Calculated properties

Within r2SCAN+rVV10, C₁₆H₁₄ (#15) is found to have a ΔE(VB1–VB2) of 0.00 eV.

Ni₂CuGe₄ (nickel copper germanide) (#166) was studied in r²SCAN, where its 450 nm reflectance equals 59 %, its 550 nm reflectance equals 57 %, its 633 nm reflectance equals 61 % and its 650 nm reflectance equals 62 %.

Within r²SCAN, the Sr-Rh-Au compound Sr₃RhAu (#14) is found to have a V/N of 31.6 Å³/atom.

the Ba-Cu-Al compound BaCuAl₂ (#63) was studied in r²SCAN, where its ε″ (interband, 0.5 eV) equals 37, its ε″ (interband, 0.75 eV) equals 24, its ε″ (interband, 1 eV) equals 21, its ε″ (interband, 1.25 eV) equals 16, its ε″ (interband, 1.5 eV) equals 14 and its ε″ (interband, 2 eV) equals 17.

Sr5Mn2N6 (C2/c) was studied in r²SCAN, where its hole effective mass along b equals 6.0 m₀ and its valence-band hole effective mass at an angle of 2° to a equals 16 m₀.

BaSnRuO₆ (barium tin ruthenium oxide) (#163) was studied in r²SCAN, where its theoretical energy band gap equals 0.43 eV.

La4CoZn (F-43m) was studied in r²SCAN, where its density ρ equals 6.81 g/cc.

K₂ScF₅ (potassium scandium fluoride) (#12) was studied in r2SCAN shifted to the HSE06 gap, where its RI (long-wavelength limit) equals 1.44, its ε_inf equals 2.06, its n at 589 nm equals 1.44, its optical anisotropy Δn in the long-wavelength limit equals 0.016, its Δn at 589 nm equals 0.017 and its Abbe's number equals 94.

SrCaRu₂Si₂ (strontium calcium ruthenium silicide) (#99) was studied in r²SCAN, where its bulk elastic modulus equals 54 GPa.

Within r²SCAN, the Fe-Ag-Ga compound FeAgGa (#129) is found to have a number of electrons in occupied 4p states per Ga atom of 2.6 and a DOS-weighted average of E − EF over occupied Ga 4p states of -3.96 eV.

C₁₄H₂₆Cu₂N₄O₁₀ (#2) was studied in r2SCAN+rVV10, where its V/N equals 8.8 Å³/atom.

Within r2SCAN+U, NaCoRuCl₆ (sodium cobalt ruthenium chloride) (#5) is found to have a magnetic moment of 0.00 μB/atom.